Simulation summary

- rhombohedral CsRhS2 [R-3m, rhombohedral]: HSE06 calculated least direct gap 2.30 eV, calculated band gap with spin-orbit coupling 2.13 eV